Computed values

## PbCuNiF6 (space group P-31c)
r²SCAN+U results
net magnetization: 0.00 Bohr magnetons per atom

## Y2PtCu3Al4 (space group P-4m2)
DFT-r2SCAN results
DOS at the Fermi level: 0.44 per eV per atom

## LaRhZnGe2 (space group I-4m2)
DFT-r2SCAN results
imaginary part of the interband dielectric function at 0.5 eV: 44
imaginary part of the interband dielectric function at 0.75 eV: 35
imaginary part of the interband dielectric function at 1 eV: 30
imaginary part of the interband dielectric function at 1.25 eV: 17
imaginary part of the interband dielectric function at 1.5 eV: 22
imaginary part of the interband dielectric function at 2 eV: 18

## La3Te5 (space group P6_3/mcm)
r²SCAN+rVV10 results
T_vis of a 10 nm film: 45 %
width of the energy range where the principal components of Re ε differ in sign: 0.95 eV
average imaginary part of the interband relative permittivity (800–2500 nm): 0.43

## KRu4O8 (space group I4/m), 99Ru Mössbauer spectrum
DFT-r2SCAN results
ruthenium isomer shift referenced to metallic ruthenium: -0.33 mm/s
electric quadrupole interaction parameter eQV_zz for ruthenium: 0.73 mm/s
electric field gradient V_zz at Ru: 9.41 ×10²¹ V/m²
asymmetry parameter of the electric field gradient at Ru: 0.64

## Ba2Mg4Ga3Al (space group P-4m2)
DFT-r2SCAN results
resistivity × MFP, worst axis: 21.3 ×10⁻¹⁶ Ω m²

## YAuGe (space group P-62m)
DFT-r2SCAN results
reflectance (λ = 450 nm): 54 %
reflectance (λ = 550 nm): 48 %
reflectance (λ = 633 nm): 50 %
reflectance (λ = 650 nm): 50 %

## Ti4NbNi4P4 (space group I4/m)
DFT-r2SCAN results
reflectance (λ = 450 nm): 50 %
reflectance (λ = 550 nm): 48 %
reflectance (λ = 633 nm): 49 %
reflectance (λ = 650 nm): 50 %

## K2NpTe3 (space group C2/m)
r²SCAN+rVV10 results
barycentre of the filled part of the Te 5s band referenced to the valence band edge E_v: -9.49 eV
number of electrons in occupied 5p states per Te atom: 4.7
barycentre of the filled part of the Te 5p band referenced to the valence band edge E_v: -1.03 eV

## Ba2Cu2Te2S (space group C2/m)
r²SCAN+rVV10 results
electric field gradient V_zz at Ba: -3.17 ×10²¹ V/m²
asymmetry parameter of the electric field gradient at Ba: 0.77
Ba quadrupolar coupling constant C_Q (absolute value): 18.1 MHz
highest nuclear quadrupole resonance frequency of barium: 9.91 MHz
electric field gradient V_zz at Cu: -1.08 ×10²¹ V/m²
asymmetry parameter of the electric field gradient at Cu: 0.57

## MgAu6Bi (space group P4/mmm)
DFT-r2SCAN results
Au–Au nearest-neighbor distance: 2.88 Å
nearest-neighbour Mg–Au distance: 2.88 Å
nearest-neighbour Au–Bi distance: 2.93 Å

## Y3Ag4Ge4 (space group Immm)
DFT-r2SCAN results
resistivity × MFP, worst axis: 58.9 ×10⁻¹⁶ Ω m²